DFT results

Formula & Space group & Case & Method & Remark & Result \\
\hline
ordered In$_{0.8}$Ga$_{0.2}$P$_{0.2}$As$_{0.8}$ & Imm2 & -2.4% strain applied along the [010] axis & BEEF-vdW & - & E(ε) − E(0) 3.858 meV per atom; uniaxial stress (+ tensile, − compressive) -1.836 GPa \\
BaCdOPo & P63mc & +0.75% biaxial strain in the (10-10) plane & PBEsol & - & E(ε) − E(0) 0.570 meV per atom; average in-plane normal stress (+ tensile, − compressive) 0.421 GPa \\
ordered Mg$_{0.5}$Cd$_{0.5}$S$_{0.5}$Se$_{0.5}$ & P3m1 & -0.5% (0001) biaxial strain & LDA & - & E(ε) − E(0) 0.382 meV per atom; average in-plane normal stress (+ tensile, − compressive) -0.463 GPa \\
Cs$_{2}$LiTlCl$_{6}$ & Fm$\bar{3}$m & +1.5% (001) biaxial strain & r2SCAN+D3(BJ)-ATM & - & E(ε) − E(0) 1.478 meV per atom; average in-plane normal stress (+ tensile, − compressive) 0.538 GPa \\
Bi$_{2}$Te$_{2}$O$_{7}$ & C2/m & -1% strain applied along the [100] axis & r²SCAN & - & E(ε) − E(0) 0.506 meV per atom; uniaxial stress (+ tensile, − compressive) -0.947 GPa \\
GaAl3N4 & P-43m & +0.75% biaxial strain in the (111) plane & r2SCAN-L & - & E(ε) − E(0) 1.627 meV per atom; average in-plane normal stress (+ tensile, − compressive) 3.639 GPa \\
Zr$_{2}$CoNi & P2$_{1}$/m & biaxially strained by +1% in the (001) plane, cell otherwise fixed & MACE-MPA-0 (machine-learned potential) & - & E(ε) − E(0) 2.881 meV per atom; average in-plane normal stress (+ tensile, − compressive) 2.701 GPa \\
CrVO4-type indium vanadate & - & sheared by +0.75% between the [010] and [001] axes & SCAN+rVV10 & - & E(ε) − E(0) 0.115 meV per atom; shear component of the stress tensor 0.335 GPa \\
eta-AuSn$_{4}$ & Ccce & uniaxial ε_[100] = +1.6%, ε$_{⊥}$ = 0 & PBEsol & doubtful & E(ε) − E(0) 1.813 meV per atom \\
KPtO$_{6}$I & P312 & +0.75% (11$\bar{2}$0) biaxial strain & PBEsol & - & E(ε) − E(0) 0.515 meV per atom; average in-plane normal stress (+ tensile, − compressive) 0.702 GPa \\
Ba$_{2}$Sn$_{3}$O$_{8}$ & C2/m & biaxially strained by +1.5% in the (001) plane, cell otherwise fixed & rigid-ion Morse (force field) & - & E(ε) − E(0) 4.243 meV per atom; average in-plane normal stress (+ tensile, − compressive) 2.674 GPa \\
LaCu$_{2}$BiO$_{2}$Se$_{2}$ & P4mm & +1% (100) biaxial strain & r2SCAN+D3(BJ) & - & E(ε) − E(0) 1.666 meV per atom; average in-plane normal stress (+ tensile, − compressive) 1.518 GPa \\
Ga$_{2}$AlPAs$_{2}$ & I$\bar{4}$m2 & +1.6% (001) biaxial strain & PET-OMAD-S (machine-learned potential) & - & E(ε) − E(0) 3.460 meV per atom; average in-plane normal stress (+ tensile, − compressive) 1.566 GPa \\
CsAcSeTe & R3m & -0.8% uniaxial strain along [0001] & r²SCAN & - & E(ε) − E(0) 0.291 meV per atom; uniaxial stress (+ tensile, − compressive) -0.275 GPa \\
LaRh$_{2}$Si$_{2}$N & I4/mmm & +1.5% (100) biaxial strain & PET-OMAD-S (machine-learned potential) & - & E(ε) − E(0) 5.029 meV per atom; average in-plane normal stress (+ tensile, − compressive) 3.666 GPa \\
BSi$_{2}$As & I$\bar{4}$2d & biaxially strained by +1.5% in the (001) plane, cell otherwise fixed & MACE-MPA-0 (machine-learned potential) & - & E(ε) − E(0) 3.525 meV per atom; average in-plane normal stress (+ tensile, − compressive) 2.222 GPa \\
ordered Cd$_{0.25}$Zn$_{0.5}$Hg$_{0.25}$Se$_{0.25}$Te$_{0.75}$ & Cm & +2% (001) biaxial strain & LDA & - & E(ε) − E(0) 3.885 meV per atom; average in-plane normal stress (+ tensile, − compressive) 1.057 GPa \\
BaMg$_{2}$Cu$_{2}$ & I4/mmm & +1.5% strain applied along the [001] axis & r2SCAN+SOC & doubtful & E(ε) − E(0) 0.555 meV per atom \\
BiSeO & I4/mmm & uniaxial ε_[001] = +2%, ε$_{⊥}$ = 0 & r²SCAN & - & E(ε) − E(0) 2.757 meV per atom; uniaxial stress (+ tensile, − compressive) 2.311 GPa \\
W$_{2}$SO$_{5}$ & P4mm & biaxially strained by +1.5% in the (110) plane, cell otherwise fixed & PBEsol & doubtful: it relaxed to a cell whose proportions differ from the given one's by over 8% & E(ε) − E(0) 4.938 meV per atom; average in-plane normal stress (+ tensile, − compressive) 2.864 GPa \\
ordered Cd$_{0.75}$Zn$_{0.25}$O & P$\bar{4}$3m & +1% (110) biaxial strain & PBEsol & - & E(ε) − E(0) 1.174 meV per atom; average in-plane normal stress (+ tensile, − compressive) 1.294 GPa \\
SrBiBS$_{4}$ & C2/m & -1.2% (100) biaxial strain & r²SCAN & - & E(ε) − E(0) 1.744 meV per atom; average in-plane normal stress (+ tensile, − compressive) -1.007 GPa \\
zinc blende cadmium selenide & F$\bar{4}$3m & -1.2% (110) biaxial strain & PBEsol & - & E(ε) − E(0) 1.973 meV per atom; average in-plane normal stress (+ tensile, − compressive) -0.909 GPa \\
metallic rhodium (Rh) & P6$_{3}$/mmc & biaxially strained by +2% in the (0001) plane, cell otherwise fixed & MEAM (force field) & - & E(ε) − E(0) 21.41 meV per atom; average in-plane normal stress (+ tensile, − compressive) 11.81 GPa \\